Relaxed structures from a DFT study of Ni at the coincidence interface of Ru(0001) with TiN(001)

They can include metastable forms and reference structures, such as a clean host or a free molecule. Learned potentials proposed many of the starting structures, and made any amorphous part.

A slab (N44NiRu96Ti44, net moment 0.6 μB), relaxed in r2SCAN with the first 38 atoms held:
185
Lattice="-2.7043 9.368 0 -10.8172 0 0 0 0 32.19" pbc="T T F"
N -4.201 0.799 12.841
Ti -6.295 1.341 12.812
Ti -3.885 2.95 12.849
N -5.932 3.42 12.803
Ti -7.97 3.885 12.824
Ti -5.561 5.494 12.841
N -7.658 6.037 12.838
N -5.207 7.596 12.832
Ti -7.274 8.098 12.827
N -9.36 8.602 12.834
Ti -2.168 0.465 12.855
N -8.354 1.766 12.853
N -1.807 2.53 12.89
N -10.05 4.297 12.887
Ti -1.456 4.745 12.945
N -3.506 5.061 12.86
Ti -9.691 6.379 12.852
N -11.797 6.827 12.91
Ti -3.165 7.312 12.892
Ti -11.395 8.887 12.901
N -2.778 9.357 12.914
Ti -10.409 2.086 12.95
Ru -7.976 2.171 14.945
Ru -5.228 7.061 14.946
Ru -3.906 0.036 14.987
Ru -2.406 2.287 15.001
Ru -9.383 4.516 14.982
Ru -3.836 4.66 14.959
Ru -7.951 6.779 14.987
Ru -9.302 9.159 14.955
Ru -5.298 2.245 15.125
Ru -6.622 4.506 15.125
Ru -3.728 9.281 15.093
Ru -10.725 6.883 15.151
Ru -2.468 6.917 15.277
Ru -12.013 9.252 15.31
Ru -10.657 2.24 15.373
Ru -11.979 4.565 15.367
Ni -7.019 7.611 4.893
N -2.105 0.445 6.53
N -6.309 1.302 6.511
N -10.482 2.143 6.522
N -3.831 2.995 6.51
N -8.022 3.845 6.501
N -1.376 4.689 6.526
N -5.53 5.498 6.545
N -9.758 6.387 6.529
N -3.099 7.244 6.515
N -7.329 8.194 6.549
N -11.475 8.961 6.516
Ti -7.669 5.874 6.583
Ti -5.105 7.656 6.597
Ti -10.827 0.037 6.683
Ti -4.206 0.913 6.657
Ti -8.397 1.74 6.679
Ti -1.732 2.567 6.69
Ti -5.917 3.414 6.664
Ti -10.139 4.263 6.683
Ti -3.463 5.089 6.683
Ti -11.843 6.805 6.686
Ti -9.427 8.562 6.658
N -4.209 0.863 8.632
N -5.928 3.417 8.628
Ti -5.567 5.569 8.645
N -7.65 5.97 8.609
N -5.187 7.673 8.618
Ti -7.276 8.09 8.611
N -9.377 8.527 8.636
N -0.027 0.015 8.662
Ti -2.125 0.412 8.66
Ti -6.303 1.279 8.656
N -8.393 1.713 8.652
Ti -10.482 2.135 8.683
N -1.744 2.565 8.669
Ti -3.832 2.981 8.666
Ti -8.026 3.851 8.664
N -10.114 4.267 8.665
Ti -1.373 4.703 8.686
N -3.466 5.12 8.657
Ti -9.724 6.406 8.654
N -11.828 6.822 8.661
Ti -3.099 7.259 8.677
Ti -11.467 8.946 8.672
Ti -4.198 0.842 10.709
Ti -8.395 1.733 10.734
Ti -5.925 3.42 10.703
Ti -3.468 5.103 10.741
Ti -7.654 5.989 10.715
Ti -5.18 7.648 10.732
N -7.281 8.1 10.738
Ti -9.38 8.551 10.722
Ti -0.027 0.019 10.757
N -2.115 0.43 10.78
N -6.298 1.294 10.756
N -10.481 2.143 10.821
Ti -1.742 2.576 10.77
N -3.837 2.979 10.775
N -8.02 3.858 10.763
Ti -10.119 4.259 10.774
N -1.378 4.69 10.823
N -5.56 5.54 10.76
N -9.742 6.401 10.779
Ti -11.834 6.809 10.752
N -3.099 7.245 10.8
N -11.467 8.956 10.802
Ru -6.584 7.726 17.115
Ru -7.893 0.668 17.226
Ru -5.226 0.673 17.15
Ru -2.515 0.67 17.175
Ru -6.586 2.996 17.206
Ru -3.875 3.024 17.189
Ru -7.926 5.328 17.175
Ru -5.229 5.384 17.166
Ru -9.262 7.672 17.159
Ru -3.892 7.698 17.211
Ru -9.244 3.029 17.275
Ru -10.595 5.373 17.3
Ru -2.55 5.353 17.304
Ru -11.974 7.711 17.338
Ru -10.642 0.678 17.355
Ru -1.2 3.008 17.352
Ru -5.224 2.23 19.334
Ru -6.57 4.577 19.334
Ru -3.901 4.57 19.341
Ru -7.918 6.917 19.322
Ru -5.244 6.921 19.325
Ru -9.266 9.249 19.332
Ru -6.582 9.257 19.318
Ru -10.622 2.249 19.401
Ru -7.919 2.226 19.357
Ru -2.553 2.22 19.355
Ru -11.983 4.59 19.391
Ru -9.268 4.577 19.371
Ru -10.616 6.923 19.378
Ru -2.536 6.924 19.381
Ru -11.969 9.271 19.397
Ru -3.898 9.253 19.364
Ru -10.638 0.671 21.511
Ru -7.919 0.672 21.513
Ru -5.222 0.673 21.478
Ru -2.527 0.675 21.505
Ru -9.274 3.015 21.526
Ru -6.572 3.016 21.485
Ru -3.877 3.019 21.505
Ru -1.178 3.013 21.503
Ru -10.628 5.357 21.521
Ru -7.921 5.36 21.488
Ru -5.228 5.362 21.496
Ru -2.53 5.357 21.501
Ru -11.983 7.697 21.518
Ru -9.269 7.7 21.493
Ru -6.578 7.701 21.482
Ru -3.881 7.7 21.499
Ru -10.634 2.235 23.65
Ru -7.922 2.235 23.64
Ru -5.227 2.23 23.643
Ru -2.525 2.234 23.644
Ru -11.988 4.576 23.65
Ru -9.275 4.578 23.644
Ru -6.577 4.576 23.644
Ru -3.877 4.576 23.64
Ru -10.627 6.92 23.646
Ru -7.927 6.918 23.639
Ru -5.229 6.917 23.638
Ru -2.526 6.918 23.648
Ru -11.983 9.262 23.647
Ru -9.276 9.259 23.639
Ru -6.581 9.257 23.637
Ru -3.878 9.26 23.645
Ru -10.631 0.668 25.685
Ru -7.926 0.67 25.688
Ru -5.22 0.671 25.686
Ru -2.527 0.673 25.687
Ru -9.281 3.014 25.69
Ru -6.573 3.013 25.686
Ru -3.878 3.013 25.688
Ru -1.166 3.011 25.686
Ru -10.635 5.356 25.689
Ru -7.924 5.356 25.687
Ru -5.228 5.354 25.688
Ru -2.519 5.357 25.685
Ru -11.984 7.695 25.686
Ru -9.277 7.696 25.687
Ru -6.575 7.696 25.686
Ru -3.875 7.701 25.685

A slab (N44NiRu96Ti44, net moment 0.6 μB), relaxed in r2SCAN with the first 38 atoms held:
185
Lattice="-2.7043 9.368 0 -10.8172 0 0 0 0 32.19" pbc="T T F"
N -4.201 0.799 12.841
Ti -6.295 1.341 12.812
Ti -3.885 2.95 12.849
N -5.932 3.42 12.803
Ti -7.97 3.885 12.824
Ti -5.561 5.494 12.841
N -7.658 6.037 12.838
N -5.207 7.596 12.832
Ti -7.274 8.098 12.827
N -9.36 8.602 12.834
Ti -2.168 0.465 12.855
N -8.354 1.766 12.853
N -1.807 2.53 12.89
N -10.05 4.297 12.887
Ti -1.456 4.745 12.945
N -3.506 5.061 12.86
Ti -9.691 6.379 12.852
N -11.797 6.827 12.91
Ti -3.165 7.312 12.892
Ti -11.395 8.887 12.901
N -2.778 9.357 12.914
Ti -10.409 2.086 12.95
Ru -7.976 2.171 14.945
Ru -5.228 7.061 14.946
Ru -3.906 0.036 14.987
Ru -2.406 2.287 15.001
Ru -9.383 4.516 14.982
Ru -3.836 4.66 14.959
Ru -7.951 6.779 14.987
Ru -9.302 9.159 14.955
Ru -5.298 2.245 15.125
Ru -6.622 4.506 15.125
Ru -3.728 9.281 15.093
Ru -10.725 6.883 15.151
Ru -2.468 6.917 15.277
Ru -12.013 9.252 15.31
Ru -10.657 2.24 15.373
Ru -11.979 4.565 15.367
Ni -2.378 0.924 4.906
N -6.296 1.293 6.497
N -10.466 2.153 6.532
N -8.026 3.849 6.512
N -1.379 4.693 6.515
N -5.563 5.541 6.503
N -9.741 6.399 6.518
N -3.089 7.235 6.53
N -7.292 8.092 6.514
N -11.454 8.949 6.515
N -2.065 0.345 6.568
Ti -4.285 0.879 6.586
Ti -1.729 2.661 6.602
N -3.864 3.038 6.553
Ti -8.383 1.735 6.676
Ti -5.929 3.447 6.662
Ti -10.092 4.273 6.682
Ti -3.472 5.12 6.685
Ti -7.667 5.973 6.668
Ti -11.831 6.801 6.688
Ti -5.176 7.62 6.664
Ti -9.396 8.504 6.666
Ti -13.499 9.351 6.675
Ti -2.122 0.446 8.626
N -4.21 0.863 8.608
N -1.746 2.569 8.64
N -5.929 3.418 8.627
N -7.651 5.975 8.636
N -5.188 7.673 8.641
Ti -7.272 8.125 8.643
N -9.374 8.524 8.64
N -0.024 0.012 8.658
Ti -6.302 1.287 8.653
N -8.394 1.714 8.65
Ti -10.497 2.13 8.665
Ti -3.823 2.959 8.653
Ti -8.028 3.843 8.663
N -10.11 4.268 8.665
Ti -1.374 4.693 8.686
N -3.467 5.12 8.658
Ti -5.561 5.548 8.659
Ti -9.739 6.4 8.671
N -11.829 6.822 8.663
Ti -3.097 7.266 8.681
Ti -11.463 8.952 8.672
Ti -4.203 0.84 10.717
Ti -8.391 1.729 10.734
Ti -5.924 3.423 10.702
Ti -3.467 5.108 10.742
Ti -7.655 5.995 10.708
Ti -5.185 7.647 10.726
Ti -9.381 8.551 10.722
Ti -0.028 0.019 10.757
N -2.117 0.434 10.764
N -6.295 1.293 10.753
N -10.482 2.143 10.816
Ti -1.742 2.58 10.779
N -3.837 2.982 10.769
N -8.02 3.854 10.764
Ti -10.117 4.255 10.773
N -1.378 4.687 10.821
N -5.559 5.542 10.765
N -9.742 6.402 10.783
Ti -11.832 6.806 10.754
N -3.096 7.244 10.803
N -7.283 8.102 10.755
N -11.468 8.955 10.802
Ru -6.584 7.727 17.114
Ru -7.893 0.668 17.226
Ru -5.226 0.674 17.15
Ru -2.514 0.67 17.175
Ru -6.586 2.997 17.207
Ru -3.875 3.024 17.189
Ru -7.926 5.328 17.176
Ru -5.229 5.384 17.167
Ru -9.262 7.672 17.159
Ru -3.892 7.699 17.212
Ru -9.245 3.029 17.275
Ru -10.595 5.373 17.3
Ru -2.55 5.353 17.303
Ru -11.974 7.711 17.338
Ru -10.641 0.678 17.355
Ru -1.2 3.007 17.352
Ru -5.224 2.231 19.334
Ru -6.57 4.578 19.334
Ru -3.901 4.571 19.341
Ru -7.918 6.918 19.322
Ru -5.244 6.921 19.325
Ru -9.266 9.249 19.331
Ru -6.582 9.257 19.318
Ru -10.622 2.25 19.401
Ru -7.92 2.226 19.357
Ru -2.553 2.22 19.355
Ru -11.983 4.59 19.391
Ru -9.269 4.578 19.371
Ru -10.617 6.924 19.378
Ru -2.536 6.924 19.381
Ru -11.969 9.272 19.397
Ru -3.898 9.253 19.364
Ru -10.638 0.671 21.511
Ru -7.919 0.673 21.513
Ru -5.222 0.673 21.478
Ru -2.527 0.675 21.505
Ru -9.275 3.015 21.526
Ru -6.572 3.017 21.485
Ru -3.877 3.019 21.505
Ru -1.178 3.014 21.503
Ru -10.629 5.358 21.521
Ru -7.921 5.361 21.488
Ru -5.228 5.362 21.496
Ru -2.53 5.357 21.501
Ru -11.983 7.697 21.518
Ru -9.27 7.7 21.493
Ru -6.579 7.702 21.482
Ru -3.881 7.701 21.499
Ru -10.635 2.236 23.65
Ru -7.922 2.235 23.64
Ru -5.227 2.231 23.643
Ru -2.526 2.234 23.644
Ru -11.988 4.576 23.65
Ru -9.275 4.579 23.644
Ru -6.577 4.576 23.644
Ru -3.878 4.577 23.64
Ru -10.627 6.921 23.646
Ru -7.927 6.919 23.639
Ru -5.229 6.918 23.638
Ru -2.526 6.919 23.648
Ru -11.984 9.262 23.647
Ru -9.276 9.26 23.639
Ru -6.581 9.257 23.637
Ru -3.878 9.26 23.645
Ru -10.631 0.668 25.685
Ru -7.926 0.671 25.687
Ru -5.221 0.671 25.686
Ru -2.527 0.673 25.687
Ru -9.281 3.015 25.69
Ru -6.573 3.014 25.686
Ru -3.878 3.013 25.688
Ru -1.167 3.012 25.686
Ru -10.635 5.357 25.689
Ru -7.925 5.356 25.687
Ru -5.229 5.354 25.688
Ru -2.519 5.358 25.685
Ru -11.985 7.695 25.686
Ru -9.277 7.696 25.687
Ru -6.576 7.696 25.686
Ru -3.876 7.701 25.685
